crystal & space group & system & theory & result & expt. \\
\hline
Ti$_{4}$CoCuAl$_{4}$ & P4mm & superlattice period 2 + 2 & DFT-r2SCAN & formation energy from the elements -0.4 eV per atom & - \\
molybdenum monoarsenide & P-6m2 & - & DFT-r2SCAN & N(E) within ~0.4 eV of E$_{F}$ 0.447 states/eV per atom & - \\
Mg3ZnSe4 & P-43m & - & DFT-PBEsol & formation energy from the elements -1.1 eV per atom & - \\
BaLa2O2 & I4/mmm & - & SOGGA & volume per atom 33 Å³ per atom & - \\
CoIrNiPtCu$_{6}$ & Pm & superlattice period 1 + 1 & DFT-HSE06 & calculated band gap E$_{g}$ 0.0 eV & - \\
Ga2SbAs & P3m1 & 1 + 1 superlattice & LAK & calculated band gap E$_{g}$ 0.0 eV & GaAs0.5Sb0.5 (alloy, F-43m): band gap 0.81 eV \\
ZrSnSi$_{2}$O$_{8}$ & P2/c & superlattice period 2 + 2 & DFT-HSE06 & calculated band gap E$_{g}$ 4.5 eV & - \\
Nb3Ta2Mo2 & R-3m & - & DFT-HSE06 & N(E) within ~0.4 eV of E$_{F}$ 0.779 states/eV per atom & - \\